DFT results

Crystal	Space group	System	Method	Remark	Result
monoclinic Mn2PtSe6	C2/m	-	r2SCAN+rVV10	-	rms displacement along one axis at 298 K (Mn) 0.095 Å; rms displacement along one axis at 298 K (Pt) 0.083 Å; rms displacement along one axis at 298 K (Se) 0.097 Å
hexagonal Mn3AsO8	P63mc	-	r2SCAN+U	has imaginary modes; without LO-TO splitting	top optical phonon 701 cm-1
antiperovskite La3PbC	-	-	r2SCAN meta-GGA	-	highest phonon energy 49 meV
orthorhombic ZnBeS2	Pmn21	T = 300 K	r2SCAN meta-GGA	-	cubic forces at classical thermal displacements percent of harmonic 17; four phonon percent of heat carrying phonons scattering 6; tunnelling percent of conductivity 0.00
triclinic PbSbF7	P-1	-	r2SCAN+rVV10	-	highest phonon frequency 695 cm-1; highest longitudinal phonon frequency at gamma 695 cm-1; mean phonon frequency 278 cm-1; Debye temperature of the mean phonon frequency 534 K; widest phonon gap 171 cm-1; zero point energy 51.8 meV/atom
tetragonal zinc tin arsenide	P-4m2	free holes	r2SCAN + spin-orbit coupling	The undoped crystal's own electrons and holes change the coefficient by 10 μV/K or more up to 10¹⁸ per cm³ at 300 K, up to 10¹⁹ at 600 K and up to 10²⁰ at 900 K, and the second set's often at heavier doping and lower temperature too. Those values, of which some even have their sign reversed, hang on the gap, and on giving electrons and holes the same relaxation time. r2SCAN usually makes a gap too narrow. HSE06 gives these bands a gap of 0.42 eV	Seebeck coefficient at 600 K (doping 1e+18 per cm³) -87 μV/K; Seebeck coefficient at 600 K (doping 1e+19 per cm³) 235 μV/K; Seebeck coefficient at 600 K (doping 1e+20 per cm³) 178 μV/K; Seebeck coefficient at 600 K (doping 1e+21 per cm³) 73 μV/K
Cu2HgSnSe2S2	Fmm2	electrons	HSE06 + spin-orbit coupling	-	Seebeck coefficient at 900 K (doping 1e+18 per cm³) -258 μV/K; Seebeck coefficient at 900 K (doping 1e+19 per cm³) -180 μV/K; Seebeck coefficient at 900 K (doping 1e+20 per cm³) -85 μV/K
LiCaSb	Pnma	-	r2SCAN meta-GGA	-	strongest Raman line 266 cm-1; strongest Raman line percent of area 39; strongest Raman line efficiency 1200 ×10⁻⁹ per cm per sr; total Raman efficiency 3100 ×10⁻⁹ per cm per sr; mean electronic permittivity 9.03
tetragonal Cs2(N3)Br	P4/mbm	-	r2SCAN+rVV10	-	mean on site force constant (Cs) 32 N/m; mean on site force constant (N) 668 N/m; mean on site force constant (Br) 25 N/m
Ce4As3	I-43d	-	r2SCAN+rVV10	-	site moments (Ce) 1.24 μB; site moments (As) -0.04 μB
triclinic copper(II) molybdate	P-1	-	r2SCAN meta-GGA	-	rms displacement along one axis at 298 K (Cu) 0.086 Å; rms displacement along one axis at 298 K (Mo) 0.076 Å; rms displacement along one axis at 298 K (O) 0.099 Å
tetragonal Ni9Ge2S2	I-4m2	-	r2SCAN meta-GGA	-	phonon energy below which half of the resistivity at 77 K lies 14 meV
monoclinic Ag2In2SiS6	Cc	T = 300 K	r2SCAN meta-GGA	-	frequency below which heat is carried (50%) 18 cm-1; frequency below which heat is carried (90%) 67 cm-1
orthorhombic Er2Cu2O5	Pna21	-	r2SCAN meta-GGA	without LO-TO splitting	top optical phonon 639 cm-1
Ag4TeO5	C2/c	-	r2SCAN meta-GGA	-	volume 13.7 Å³/atom
rocksalt neptunium monophosphide	-	-	DFT (PBEsol)	-	current weighted mean free path at 300 K 12 nm; currents spin polarisation towards the majority -71 %